DFT results

hafnium carbide (HfC) (P63mc), neutral C-site vacancy (V_C) (site 2 of 2), 32-atom cell, C-rich by PET-OMat-S (machine-learned potential) (remark: doubtful: it relaxed to a cell whose proportions differ from the given one's by over 8%) => formation energy 1.75 eV
W2MoS6 (Cm), sheet, 1 layer by r2SCAN+D3(BJ) => electron affinity 4.10 eV
Li2AgBr3 (C2/m), (010) surface, 18.0 Å film by PBE => ionization potential 5.75 eV
Li2AuSn (F-43m), (110) facet, 6.8 Å film by PBEsol => work function 4.03 eV